Simulation summary

| Compound | Case | Theory | Remark | Binding energy per atom relative to isolated adatoms (positive = bound) [eV] | Adatom detachment energy (one atom, final state an isolated adatom) [eV] |
|---|---|---|---|---|---|
| Nb_6 cluster on uncovered β-Si3N4(0001) | most favorable adsorption geometry found, cluster unreacted with the surface | r2SCAN+rVV10 | this method missed its lab check; an atom lies within the surface; rests on an intact structure that is metastable against reacting with the surface; the surface is metastable, as it has a lower form | -0.56 | -1.34 |